Computed values

Crystal  Symmetry  Case  Theory  Result
NiRu3Al4  Im-3m  spin-orbit: if heavy  r2SCAN with the coupling to phonons  electronic heat capacity coefficient calculated with r2SCAN, after any correction for spin-orbit interaction 8.02 mJ/(mol K²)
SrPtO3  Cmcm  temperature: 300  HSE  maximum directional lattice thermal conductivity κ_lat at T = 300 K (BTE with HSE06 force constants) 51.40 W m⁻¹ K⁻¹; Tr(κL)/3 of the isotope-pure crystal at 300 K from the phonon Boltzmann equation with HSE06 29.49 W m⁻¹ K⁻¹; four-phonon scattering rate normalized to the total rate for heat-carrying phonons at 300 K (BTE at the HSE06 level) 5.0 %; Λ50 at 300 K (phonon BTE, HSE06) 53.8 nm; a-axis lattice thermal conductivity at 300 K (BTE, HSE06) 51.40 W m⁻¹ K⁻¹; κph,b (300 K, HSE06 BTE) 12.78 W m⁻¹ K⁻¹